Simulation summary

## Ni2AsBi (P-6m2), (11-20) surface plane, 3.8-Å-thick slab
r2SCAN results
density of states within about 0.2 eV of the Fermi level: 0.561 states/eV per atom

## MnFeTi2O6 (R3), Cu_Mn, site fraction 1/4
PBEsol results
density of states within about 0.4 eV of the Fermi level: 0.337 states/eV per atom
spin polarisation near the Fermi level: -86.00 %
net spin moment of the cell: 2 μB
largest spin moment on one atom: 3.481 μB

## ordered Ga0.5Al0.5P (Pmn2_1), (100) surface plane, 3.8-Å-thick slab
LDA results
surface energy: 0.82 J/m2

## Sb2OS2 (antimony oxysulfide), two-dimensional structure
PBEsol results
formation energy: -0.58 eV/atom

## CsAlO2 (Fd-3m), neutral Al vacancy, 32-atom cell
PBE results
net spin moment of the cell: 2.999 μB
largest spin moment on one atom: 0.529 μB

## ordered CoGe0.5Si0.5 (P2_1)
PET-OMat-S (machine-learned potential) results
volume: 11.7 Å³/atom

## rocksalt calcium oxide (Fm-3m), (110) surface plane, 3.4-Å-thick slab
PBE+D3(BJ) results
electron affinity: 1.51 eV
lab value: CaO (Fm-3m): electron affinity 1 eV

## SrZrNb2O8 (C2), Zr_i⁰, cell size N_atoms = 24
PBE results
remark: doubtful
largest spin moment on one atom: 0.459 μB

## CrB-type strontium monosilicide, (100) surface plane, 4.8-Å-thick slab
PBE results
surface energy: 0.82 J/m2

## YScInN3 (Imm2)
PBE results
lattice constant a: 3.343 Å
lattice constant b: 4.744 Å
lattice constant c: 9.934 Å
density: 6.128 g/cm³
mean distance to the nearest neighbour: 2.308 Å
mean distance from In to its 6 nearest neighbours: 2.388 Å

## Ta3AlC2 (P63/mmc), N substituting for C, 1 in 16
PBE results
substitution energy: -0.32 eV

## H-LaBO3 (P21/m), (010) surface, 7.7 Å film
PBE0@PBE results
remark: doubtful
electron affinity: 1.02 eV

## TiMo3N4 (P-6m2), neutral N vacancy (next to 3 Mo and 3 Ti), 32-atom cell, from the pure elements
rSCAN results
remark: doubtful: it includes the strain energy of another functional's geometry
formation energy: 3.17 eV

## AlGaAs2 (Cm), (010) surface, 4.0 Å film
AM05 results
calculated smallest direct gap: 2.005 eV

## Na2Be2O3 (P2_1/c), (001) surface plane, 12.3-Å-thick slab
PBEsol+D3(BJ) results
remark: doubtful: it includes the strain energy of another functional's geometry
surface energy: 1.37 J/m2

## SbAsS3 (Pmn2_1)
GLLB-SC results
hole mass (harmonic mean over directions): 0.744 m_e

## TiSnS2Se2 (P3m1), neutral Cu interstitial, 24-atom cell, from the pure elements
SevenNet-l3i5 (machine-learned potential) results
remark: doubtful: it includes the strain energy of another functional's geometry
formation energy: -0.28 eV

## NbWAl6 (Cmmm)
rev-vdW-DF2 results
remark: doubtful
density of states within about 0.4 eV of the Fermi level: 0.340 states/eV per atom

## RuRhAl2 (P4/mmm)
r2SCAN results
remark: doubtful: it includes the strain energy of another functional's geometry
formation energy: -0.98 eV/atom

## RuNiSi4 (P4/mmm)
r2SCAN results
density of states within about 0.2 eV of the Fermi level: 0.347 states/eV per atom

## ordered W0.5Mo0.5N (P6_3/mmc), Mo_W⁰, cell size N_atoms = 32
AM05 results
density of states within about 0.4 eV of the Fermi level: 0.421 states/eV per atom

## zincblende copper(I) chloride
r2SCAN results
lattice constant a: 5.358 Å
lab value: a = 5.416 Å (sphalerite, 298 K)

## FeCo2Ni (I-4m2), (100) surface plane, 5.2-Å-thick slab
WC results
density of states within about 0.2 eV of the Fermi level: 1.112 states/eV per atom
spin polarisation near the Fermi level: -71.96 %
largest spin moment on one atom: 2.942 μB

## PbZnS2 (R3m), (11-20) surface plane, 3.9-Å-thick slab
HSE06@PBE results
calculated band gap: 2.88 eV